β-Si3N4 (0001) surface with NH2 and NH densities of 6.0 and 6.0 nm⁻², respectively, reaction N-H* + Si2Cl6 → N-SiCl3* + SiHCl3 (first ligand exchange; SiCl3 = trichlorosilyl), 1.50 nm² cell by HSE06-D3(BJ)//r²SCAN+rVV10 (remark: not checked against measurements; other bonds change too) -> adsorption energy before reaction, E(adsorbed) − E(separated) -1.10 eV
gaseous Hf(OSi(OH)(OSiH3)2)(CH3O)3 by ωB97X-D3(BJ) -> dipole moment μ 2.14 D
copper (Fm-3m), free-standing [100] nanowire (d = 1.35 nm), 45 atoms per repeat, 300 K, current along the wire by PBEsol on rescaled r²SCAN geometries (remark: not checked against measurements) -> Sharvin conductance 18.3 G₀, ballistic conductance per unit cross-sectional area 0.994 ×10¹⁵ S/m², (G_bal/A)/(G_bal/A)_bulk 0.889, bulk-normalized conductivity (CRTA, same τ as bulk) 0.748
amorphous Ga-Zn-O with Ga:Zn = 5:1, O atom (bonded to 3 Ga at 1.84 to 1.89 Å), defect-free, quenched sample 1 by r²SCAN with semicore states (remark: such values missed their lab check; a learned potential made the glass) -> oxygen-17 quadrupolar coupling C_Q 5.08 MHz
reaction of adsorbed cyclo[C(CH2CH2)CH(O)CHCHCHCH] with adsorbed O to adsorbed cyclo[C(CH2CH)CH(O)CHCHCHCH] and OH on Ru(10-11) by rev-vdW-DF2 (remark: this method missed its lab check) -> barrier height from the separately adsorbed reactants 1.26 eV
Nb2O5 in the amorphous state, one H2 molecule, at one cell's lowest site, centred 2.62 Å from the nearest atom of the undisturbed glass, closest contact H to O 2.45 Å by r²SCAN+rVV10 (remark: not checked against measurements; a learned potential made the glass) -> E(host + dissolved gas) − E(host) − E(free gas) -0.20 eV, ZPE term in the dissolution energy 0.10 eV
neutral loss of CH3 on electron ionization of gaseous CH3CF2 (products: CF2⁺ + CH3 + 2 e⁻), parent molecule: 1,1-difluoroethyl radical by r²SCAN-D4//ωB97X-D3(BJ) (remark: not checked against measurements) -> thermodynamic threshold (T = 0 K) 13.73 eV
2H-WSe2 (P63/mmc), vacancy of Se next to interstitial H, 2H polytype, at the measured lattice, charge +1, C3v symmetry by RPBE -> ⟨d(H–W)⟩ over 3 W neighbors of the defect H 2.048 Å
substitutional Si on the W site in amorphous W4N, mean over sites by PBEsol on r²SCAN geometries (remark: not checked against measurements; a learned potential made the glass) -> formation energy of the substitutional atom, bulk Si and W references -0.64 eV
HfF4(100), reaction Hf(NMe2)2* + F* + Ga(NMe2)3(g) → Hf(NMe2)3* + GaF(NMe2)2(g) at a top Hf atom (originally bonded to 6 F), 1.52 nm² cell by RPBE//r²SCAN+rVV10 (remark: not checked against measurements; a state may be metastable) -> reaction energy of the ligand uptake step 1.92 eV
free-standing β-Ga2O3 (-201) slab (C2/m phase) with 6 cation layers, indexed on a 12.2 × 3.0 × 5.8 Å cell, 2×1 cell, with 6 H2O taken up on each face per 45 Å² cell by one-shot HSE06 on r²SCAN+rVV10 orbitals and geometries (remark: the same calculation in r2SCAN+rVV10 missed its lab check) -> surface energy γ (mean of both faces, relative to the crystal and free H2O at 0 K) -1.01 J/m², E_ads per H2O on the clean slab (negative if exothermic) -0.911 eV
pristine (0001) facet of α-phase Al2O3, C atom (bonded to 3 H and C; 3.1 Å above the adsorbate-free surface's top heavy atom) of intact adsorbed Ru(EtCp)2, coverage 0.73 per nm² by r²SCAN ΔSCF on r²SCAN+rVV10 geometries (remark: not checked against measurements) -> core-level C 1s binding-energy shift (relative to C bonded to 3 H and C in gaseous Ru(EtCp)2) 0.00 eV, initial-state part of the C 1s shift (relative to C bonded to 3 H and C in gaseous Ru(EtCp)2) 0.84 eV, final-state (screening) part of the C 1s shift (relative to C bonded to 3 H and C in gaseous Ru(EtCp)2) -0.84 eV